Simulation summary

Task: estimate the rev-vdW-DF2//r2SCAN+rVV10 result for the etch step *HfF + HF(g) → *HfF-F + H (on 1 O), where F is shared with Hf (HF splitting its H-F bond; once the site has reacted with 1 HF) on clean m-HfO₂(1̄11) (A = 1.31 nm² per surface cell) (remark: not checked against measurements; a higher saddle may lie on the way; the saddle covers only a later part of the step; the saddle covers only part of the step).
Answer: reverse activation energy 0.05 eV

Task: estimate the r²SCAN result for a Si dangling bond (backed by three Si, a model of the Pb1 centre) near the interface of SiO₂/Si(001) (0.6 Å into the Si from interface 2, total charge 0, reaction: Si-H + H2S → Si-SH + H2) (remark: one path at one site in one model; not checked against measurements).
Answer: reverse activation energy 1.87 eV

Q: What does RPBE//r2SCAN+rVV10 give for the etch step (*Ge)2(*SiCl)SiCl + Cl(g) → (*Ge)2SiCl2 + *SiCl• (Cl• breaking the Si-Si dimer bond; Ge in place of two of the site's Si neighbours) on Si(100)-(2×1), with one Cl on each dimer atom (1.18 nm² cell) (remark: r2SCAN+rVV10 missed its lab check on barriers; its electronic state is in doubt; other bonds change too; semilocal DFT tends to lower or remove radicals' barriers; the etchant has already bound at the start; the path was followed in a higher electronic state; the saddle covers only part of the step; the saddle may be that of another motion)?
A: The reverse activation barrier relative to an intermediate is 0.35 eV.

Task: estimate the rev-vdW-DF2//r2SCAN+rVV10 result for the etch step (*Ge)GeF3 + Br(g) → *Ge• + GeBrF3(g) (Br• breaking the last Ge-Ge back bond; once the site has reacted with 2 F2) on dimer-reconstructed Ge(100)-(2×1) surface with each dimer atom capped by one F (A = 1.28 nm² per surface cell) (remark: r2SCAN+rVV10 missed its lab check on barriers; a barrierless path may exist; any barrier to the etchant's arrival is left out; its electronic state is in doubt; other bonds change too; semilocal DFT tends to lower or remove radicals' barriers; the saddle covers only a later part of the step; the saddle covers only part of the step).
Answer: E_TS − E_products(ads) 0.46 eV

Q: What does RPBE give for a dangling bond of N3≡Ga• type near the SiO₂ interface with both polar faces of GaN (0.7 Å into the GaN from interface 1, the Ga face, (0001), of GaN against SiO2, total charge 0, reaction: among the atoms of Ga-H + HF, a step that breaks Ga-H and F-H and forms Ga-F, Ga-H and H-H) (remark: one path at one site in one model; a more direct path may be much lower; an end point may not be fully relaxed; the path dips below its end; not checked against measurements)?
A: The reverse activation energy is 0.09 eV.

Task: estimate the r²SCAN result for regular Al–O bond, near-interface, Al₂O₃ on Si(001) (1.8 Å into the amorphous Al2O3 from interface 1, the upper (001) face of Si against Al2O3, total charge 0, reaction: Al-O + H2O → Al-OH + H-O) (remark: one path at one site in one model; an end point may not be fully relaxed; more than one step, with one saddle converged; not checked against measurements).
Answer: reverse activation energy 0.88 eV

Task: estimate the ωB97M-V//r2SCAN+rVV10 result for the etch step *InCl + HCl(g) → *InCl-Cl + H (on 1 P), where Cl is shared with In (HCl splitting its H-Cl bond; once the site has reacted with 1 HCl) on clean InP(110) (A = 1.47 nm² per surface cell) (remark: not checked against measurements; a higher saddle may lie on the way; the product is barely a minimum; the saddle covers only a later part of the step; the saddle covers only part of the step).
Answer: reverse activation energy 0.00 eV

Q: What does r²SCAN give for a near-interface As dangling-bond trap with Al, Ga and In back bonds (one of each) for Al₂O₃ on As-terminated In₀.₅Ga₀.₅As(001) (1.1 Å into the In0.5Ga0.5As from interface 1, the upper As-terminated (001) face of In0.5Ga0.5As against Al2O3, total charge 0, reaction: As-H + H2O → As-OH + H2) (remark: one path at one site in one model; an end point may not be fully relaxed; may include a change elsewhere in the stack; more than one step, with one saddle converged; the path dips below its end; not checked against measurements)?
A: The reverse activation energy is 0.60 eV.

Q: What does r2SCAN+rVV10 give for the etch step (*N)(*O)2Si(NH2) + HF(g) + NH3(g) → (*N)(*O)2SiF + NH3(g) + NH3(g) (HF replacing NH2, with NH3 as the proton's relay) on amorphous Si₂N₂O terminated with 1.7 NH₂, 3.4 OH and 3.4 NH groups per nm² (reacting Si: initial d(Si-O) = 1.63, 1.64 Å, d(Si-N) = 1.71, 1.72 Å, 1.71 Å bond broken, 1.18 nm² supercell) (remark: this method missed its lab check on barriers; a higher saddle may lie on the way; its edge-sharing tetrahedra may be unusually reactive; one patch of a glass that a learned potential made; one site of one small amorphous model; the saddle covers only a later part of the step; the saddle covers only part of the step; the saddle may be that of another motion; the surface is metastable, as it has a lower form)?
A: The transition-state energy relative to the adsorbed products is 0.92 eV.

Q: What does RPBE//r2SCAN+rVV10 give for the reaction O-Ti(OiPr)3* + H2O → O-Ti(OH)(OiPr)2* + iPrOH (co-reactant's ligand exchange; following O-H* + Ti(OiPr)4 → O-Ti(OiPr)3* + iPrOH; the grafted Ti is bonded to one O and one OH of the surface) on hydroxylated anatase TiO2(001), with 4.7 terminal OH per nm² (1.28 nm² cell) (remark: r2SCAN+rVV10 missed its lab check on barriers; a higher saddle may lie on the way; a lower path may exist; other bonds change too; the saddle covers only a later part of the step; the saddle covers only part of the step)?
A: The barrier for the back reaction of the adsorbed products is 0.10 eV.

Task: estimate the HSE06-D3(BJ)//r2SCAN+rVV10 result for the reaction O-H* + BCl3 + MeNH2 → O-BCl2* + MeNH2·HCl (first ligand exchange) on α-cristobalite SiO2(101) with 4.9 single silanols per nm² (1.63 nm² cell) (remark: r2SCAN+rVV10 missed its lab check on barriers; a barrierless path may exist; a higher saddle may lie on the way; the saddle covers only a later part of the step; the saddle covers only part of the step).
Answer: transition-state energy relative to the adsorbed products 0.13 eV

Q: What does HISS give for a Si dangling bond (backed by two Si and one Ge, a centre of the Pb family) near the interface of Si₀.₅Ge₀.₅(001)/SiO₂ interface with Si₀.₅Ge₀.₅ pseudomorphically strained to Si (0.9 Å into the Si0.5Ge0.5 from interface 1, total charge 0, reaction: Si• + HCl → Si-Cl + H) (remark: one path at one site in one model; a route with other bond changes is lower; the released atom ends up bonded, not free; the products have a lower arrangement; not checked against measurements)?
A: The reverse activation energy is 1.06 eV.

Task: estimate the RPBE//r2SCAN+rVV10 result for the etch step *Ga + *NH2 + HCl(g) → *Ga-Cl + NH3(g) (HCl turning NH2 into NH3) on GaN(0001), with NH2 on three in four of the top Ga atoms and NH3 on the rest (1.05 nm² cell) (remark: not checked against measurements; a higher saddle may lie on the way; the polar slab has an unscreened field; the saddle covers only a later part of the step; the saddle covers only part of the step; the saddle may be that of another motion).
Answer: E_TS − E_products(ads) 1.15 eV

Q: What does RPBE//r2SCAN+rVV10 give for the reaction WCl5 → WCl4* + Cl* (dissociative adsorption) on Nb(110) clean surface (lateral cell area of 1.23 nm²) (remark: r2SCAN+rVV10 missed its lab check on barriers; other bonds change too)?
A: The reverse activation energy is 0.91 eV.

Task: estimate the HSE06 result for •Si≡(Ge,O,Si) dangling bond near the interface of the HfO₂/SiO₂/Si₀.₅Ge₀.₅(001) stack with the Si₀.₅Ge₀.₅ strained to Si (0.4 Å into the Si0.5Ge0.5 from interface 4, the lower (001) face of Si0.5Ge0.5 against SiO2, total charge 0, reaction: Si-H + H2O → Si-OH + H2) (remark: one path at one site in one model; the products have a lower arrangement; not checked against measurements).
Answer: reverse activation energy 1.41 eV

Q: What does RPBE//r2SCAN+rVV10 give for the etch step *WF5 + *F → WF6(g) (the W is an adatom, and takes F from the terrace) on W(110) with 0.9 F per nm² on its terrace (1.13 nm² cell) (remark: not checked against measurements; a higher saddle may lie on the way; its electronic state is in doubt; the path was followed in a higher electronic state; the saddle may be that of another motion)?
A: The E_TS − E_products(ads) is 0.50 eV.

Task: estimate the RPBE//r2SCAN+rVV10 result for the etch step *OH + *OH → *O + H2O(g) (H2O forming from OH and a neighbouring OH; once the site has reacted with 2 HF) on bare α-Al2O3(1-102) (1.22 nm² cell) (remark: not checked against measurements; the initial surface may have a lower form; the product is barely a minimum).
Answer: transition-state energy relative to the adsorbed products 0.02 eV

Q: What does rev-vdW-DF2//r2SCAN+rVV10 give for the etch step *OH + *OH → *O + H2O(g) (H2O forming from OH and a neighbouring OH; once the site has reacted with 2 HF) on clean IrO₂(110) (A = 1.20 nm² per surface cell) (remark: not checked against measurements; its electronic state is in doubt; other bonds change too; the initial surface may have a lower form)?
A: The E_TS − E_products(ads) is 1.30 eV.

Q: What does rev-vdW-DF2//r2SCAN+rVV10 give for the etch step (*N)2(*NH)Sn(NH2) + HCl(g) → (*N)2(*NH)SnCl + NH3(g) (HCl replacing NH2; Sn in place of the reacting Si atom) on β-Si3N4(0001) with 6.0 NH2 and 6.0 NH per nm² (1.50 nm² cell) (remark: r2SCAN+rVV10 missed its lab check on barriers; a higher saddle may lie on the way; the saddle covers only a later part of the step; the saddle covers only part of the step)?
A: The transition-state energy relative to the adsorbed products is 0.17 eV.

Task: estimate the HSE06-D3(BJ)//r2SCAN+rVV10 result for the etch step HF(g) → F (on 1 W) + H (on 1 O) (HF splitting its H-F bond, starting over W and O) on bare monoclinic WO3(001) (1.08 nm² cell) (remark: not checked against measurements; the product is barely a minimum).
Answer: reverse activation energy 0.01 eV

Q: What does HSE06 give for a regular C-O bond near the interface of SiO2 on 4H-SiC(1-100) (0.4 Å into the amorphous SiO2 from interface 1, total charge 0, reaction: C-O + H2O → C-OH + H-O) (remark: one path at one site in one model; may include a change elsewhere in the stack; more than one step, with one saddle converged; the products have a lower arrangement; not checked against measurements)?
A: The reverse activation energy is 1.56 eV.

Q: What does HSE06-D3(BJ)//r2SCAN+rVV10 give for the reaction AsH* → As* + H* (decomposition of an adsorbed fragment; the group's H moves to a surface Ge atom that is bonded to its site) bridging neighbouring atoms of two dimers in one row (Ge and Ge) on otherwise clean Si(001)-2×1, with its top layer of Ge (2.36 nm² cell) (remark: r2SCAN+rVV10 missed its lab check on barriers; its electronic state is in doubt)?
A: The reverse activation energy is 0.77 eV.

Task: estimate the rev-vdW-DF2//r2SCAN+rVV10 result for the reaction Zr(NEtMe)4 → Zr(NEtMe)3* + NEtMe* (dissociative adsorption) on clean TiN(100) (lateral cell area of 1.16 nm²) (remark: r2SCAN+rVV10 missed its lab check on barriers; a higher saddle may lie on the way; crowded by its periodic images; the saddle covers only a later part of the step; the saddle covers only part of the step).
Answer: reverse activation energy 0.52 eV

Q: What does ωB97M-V//r2SCAN+rVV10 give for the reaction SiH4(g) + H* → SiH3* + H2(g) (exchange with a surface group; the molecule's Si atom gives one of its own H atoms to the leaving group, and takes the surface's) at a surface Si atom on H-covered 4H-SiC(0001) (0.98 nm² cell) (remark: not checked against measurements; the path's product lies well above the lowest)?
A: The barrier for the back reaction of the adsorbed products is 0.54 eV.

Task: estimate the r²SCAN result for an O vacancy close to the SiO₂/Al₀.₂₅Ga₀.₇₅N interface for the two polar orientations of Al₀.₂₅Ga₀.₇₅N (1.4 Å into the amorphous SiO2 from interface 1, the metal face, (0001), of Al0.25Ga0.75N against SiO2, total charge +1, reaction: H in the O vacancy → the vacancy + H on a nearby anion) (remark: one path at one site in one model; the products have a lower arrangement; not checked against measurements).
Answer: reverse activation energy 1.68 eV and reaction energy (negative = exothermic) 1.22 eV

Q: What does LC-ωPBE give for a Si dangling bond (backed by three O) near the interface of SiO2 on Si0.75Ge0.25(001) strained to Si (3.6 Å into the amorphous SiO2 from interface 2, total charge 0, reaction: Si• + NH3 → Si-NH2 + H) (remark: one path at one site in one model; the bonds that change differ from those named; more than one step, with one saddle converged; the products have a lower arrangement; not checked against measurements)?
A: The reverse activation energy is 0.39 eV.

Q: What does HSE06 give for an O vacancy near the interface of amorphous SiO2 on β-Ga2O3(-201) (5.1 Å into the amorphous SiO2 from interface 1, total charge 0, reaction: Si-Si + H2 → Si-H + H-Si) (remark: one path at one site in one model; not checked against measurements)?
A: The reverse activation energy is 2.61 eV.

Task: estimate the r²SCAN result for a Si dangling bond (backed by three Si) near the interface of HfO2 on Si(001) (0.7 Å into the Si from interface 2, the lower (001) face of Si against HfO2, total charge 0, reaction: Si• + HF → Si-F + H) (remark: one path at one site in one model; the released atom ends up bonded, not free; more than one step, with one saddle converged; a carrier stays in the bands, so the reacting atoms have another charge; not checked against measurements).
Answer: reverse activation energy 0.97 eV

Q: What does HISS give for a Si dangling bond (backed by two Si and one O) near the interface of HfSiO4 on Si(001) (0.6 Å into the Si from interface 2, the lower (001) face of Si against HfSiO4, total charge 0, reaction: Si• + H2S → Si-SH + H) (remark: one path at one site in one model; the bonds that change differ from those named; the released atom ends up bonded, not free; not checked against measurements)?
A: The reverse activation energy is 1.04 eV.

Task: estimate the r2SCAN+rVV10 result for the reaction BH3(g) → BH2* + H* (dissociative adsorption; BH2 goes to the B atom and H to the Ge atom) at the two atoms of one dimer (bare Ge and bare B) on clean germanium (001) surface with a 2×1 reconstruction (lateral cell area of 2.56 nm²) (remark: this method missed its lab check on barriers; a higher saddle may lie on the way; a lower path may exist; the saddle covers only a later part of the step; the saddle covers only part of the step).
Answer: reverse activation energy 0.13 eV

Task: estimate the r2SCAN+rVV10 result for the reaction BH2* → BH* + H* (decomposition of an adsorbed fragment; the group's H moves to a surface C atom that is bonded to its site) at the two atoms of one dimer (C-BH2 and bare C) on otherwise H-covered diamond(001)-2×1 (lateral cell area of 1.01 nm²) (remark: this method missed its lab check on barriers; other bonds change too; the surface rearranged as it relaxed).
Answer: reverse activation energy 0.79 eV

Task: estimate the HISS result for an O vacancy in the interfacial region of orthorhombic HfO₂(100) on amorphous Al₂O₃ (0.7 Å into the amorphous Al2O3 from interface 1, total charge +1, reaction: H in the O vacancy → the vacancy + H on a nearby anion) (remark: one path at one site in one model; an end point may not be fully relaxed; the path dips below its end; the products have a lower arrangement; not checked against measurements).
Answer: reverse activation energy 0.07 eV and reaction energy (negative = exothermic) 3.72 eV